amorphous Ta₂O₅ with 4.7 OH/nm², reaction C4H12NOSi* + H* → C4H13NOSi at a full inhibitor layer of bis(dimethylamino)dimethylsilane (bound by SiMe2(NMe2)2 + H* → SiC4H12N* + C2H7N; 3.1 per nm²), 1.27 nm² cell by transition-state theory on optB88-vdW//r2SCAN+rVV10 (remark: r2SCAN+rVV10 missed its lab check on layers' densities and losses; one patch of a glass that a learned potential made; the loss may only thin the layer; the slab has a lower form) -> log10 of the net rate per site in s⁻¹, ignoring competing reactions (150 °C) -5.0, log10 of the net rate per site in s⁻¹, ignoring competing reactions (250 °C) -0.1, log10 of the net rate per site in s⁻¹, ignoring competing reactions (350 °C) 3.2, log10 of the net rate per site in s⁻¹, ignoring competing reactions (450 °C) 5.5
amorphous Al2O3 with 7.2 OH per nm², reaction O-[C3H9Si]* + Hf(NMe2)4 → O-Hf(NMe2)3* + [C3H9Si]NMe2 (Hf(NMe2)4 = tetrakis(dimethylamido)hafnium) at a full inhibitor layer of (dimethylamino)trimethylsilane (bound by SiMe3(NMe2) + H* → SiC3H9* + C2H7N; 2.7 per nm²), less one molecule per cell,, 1.11 nm² cell, gas at 10 Pa by transition-state theory on ωB97M-V//r2SCAN+rVV10 (remark: not checked against measurements; one patch of a glass that a learned potential made; the slab has a lower form; with estimated vibrations) -> log10 of the net rate per site in s⁻¹, ignoring competing reactions (150 °C) -5.5, log10 of the net rate per site in s⁻¹, ignoring competing reactions (250 °C) -5.7, log10 of the net rate per site in s⁻¹, ignoring competing reactions (350 °C) -5.8
amorphous SiO₂ with 4.1 OH/nm², reaction O-H* + Hf(MeCp)2Me2 → O-Hf(MeCp)2Me* + CH4 (Hf(MeCp)2Me2 = dimethylbis(methylcyclopentadienyl)hafnium) at a full inhibitor layer of (dimethylamino)trimethylsilane (bound by SiMe3(NMe2) + H* → SiC3H9* + C2H7N; 2.8 per nm²), less one molecule per cell,, 1.45 nm² cell, gas at 10 Pa by transition-state theory on HSE06-D3(BJ)//r2SCAN+rVV10 (remark: not checked against measurements; one patch of a glass that a learned potential made; the slab has a lower form; with estimated vibrations) -> log10 of the net rate per site in s⁻¹, ignoring competing reactions (150 °C) -6.5, log10 of the net rate per site in s⁻¹, ignoring competing reactions (250 °C) -5.7, log10 of the net rate per site in s⁻¹, ignoring competing reactions (350 °C) -5.1
clean ruthenium (0001) surface, reaction MoO2Cl2 → MoO2Cl* + Cl* at a full inhibitor layer of acetylacetone (enol) (bound by Hacac → C5H7O2* + ½ H2; 2.5 per nm²), 1.57 nm² cell, gas at 10 Pa by transition-state theory on rev-vdW-DF2//r2SCAN+rVV10 (remark: not checked against measurements; from a constrained structure, not a true saddle; other bonds change too; the product can fall back, so it assumes a further step that takes 1 s; the top may be a constrained point on the way into the layer; with estimated vibrations) -> log10 of the net rate per site in s⁻¹, ignoring competing reactions (250 °C) -8.3, log10 of the net rate per site in s⁻¹, ignoring competing reactions (400 °C) -9.5, log10 of the net rate per site in s⁻¹, ignoring competing reactions (550 °C) -10.2
amorphous HfO₂ with 6.7 OH/nm², reaction O-H* + SiMe3Cl → O-SiMe3* + HCl (SiMe3Cl = chlorotrimethylsilane), 1.19 nm² cell, gas at 10 Pa by transition-state theory on ωB97M-V//r2SCAN+rVV10 (remark: r2SCAN+rVV10 missed its lab check on sticking probabilities; a lower path may exist; one patch of a glass that a learned potential made; the adsorbed product is no minimum) -> log10 of the net rate per site in s⁻¹, ignoring competing reactions (150 °C) -1.5, log10 of the net rate per site in s⁻¹, ignoring competing reactions (250 °C) -1.3, log10 of the net rate per site in s⁻¹, ignoring competing reactions (350 °C) -1.1, log10 of the net rate per site in s⁻¹, ignoring competing reactions (450 °C) -0.9
clean copper (111) surface, reaction RuO4 → RuO3* + O* at a full inhibitor layer of 2,2,6,6-tetramethyl-3,5-heptanedione (enol) (bound by Hthd → C11H19O2* + ½ H2; 1.3 per nm²), 1.48 nm² cell, gas at 10 Pa by transition-state theory on r2SCAN+rVV10 (remark: not checked against measurements; from a constrained structure, not a true saddle; the inhibitors move aside, over an unknown barrier; the product can fall back, so it assumes a further step that takes 1 s; with estimated vibrations) -> log10 of the net rate per site in s⁻¹, ignoring competing reactions (150 °C) -5.2, log10 of the net rate per site in s⁻¹, ignoring competing reactions (250 °C) -4.0, log10 of the net rate per site in s⁻¹, ignoring competing reactions (350 °C) -3.3
clean molybdenum (110) surface, reaction MoO2Cl2 → MoO2Cl* + Cl* at a full inhibitor layer of HCOOH (bound by HCOOH → CHO2* + ½ H2; 7.2 per nm²), less one molecule per cell,, 1.54 nm² cell, gas at 10 Pa by transition-state theory on optB88-vdW//r2SCAN+rVV10 (remark: not checked against measurements; the product can fall back, so it assumes a further step that takes 1 s; with estimated vibrations) -> log10 of the net rate per site in s⁻¹, ignoring competing reactions (250 °C) -7.7, log10 of the net rate per site in s⁻¹, ignoring competing reactions (400 °C) -6.6, log10 of the net rate per site in s⁻¹, ignoring competing reactions (550 °C) -7.8
disordered RuO2 layer on Ru(0001), with 3.8 OH per nm² (a model of ruthenium's native oxide), reaction MoCl5 → MoCl4* + Cl*, 1.57 nm² cell, gas at 10 Pa by transition-state theory on rev-vdW-DF2//r2SCAN+rVV10 (remark: this method missed its lab check on sticking probabilities; a lower path may exist; includes a change of the surface's moments; includes a rearrangement of the surface; its electronic state is in doubt; one patch of a glass that a learned potential made; other bonds change too; the product can fall back, so it assumes a further step that takes 1 s) -> log10 of the net rate per site in s⁻¹, ignoring competing reactions (150 °C) 0.0, log10 of the net rate per site in s⁻¹, ignoring competing reactions (250 °C) -0.1, log10 of the net rate per site in s⁻¹, ignoring competing reactions (350 °C) -0.1, log10 of the net rate per site in s⁻¹, ignoring competing reactions (450 °C) -0.4